{"formula": "Li2GeO3 (lithium metagermanate)", "sg": "Imm2", "xc": "r2SCAN", "unit cell dimension a [Å]": 3.011, "b [Å]": 9.452, "lattice parameter c [Å]": 4.398, "volumetric mass density [g/cm³]": 3.569, "average distance from each atom to its closest neighbor [Å]": 1.802, "O–neighbour distance averaged over the 4 closest atoms [Å]": 1.898, "measured": "Li2GeO3 (Cmc21): density 3.5 g/cm³ (single crystal, 293 K, ultrasonic velocity)"}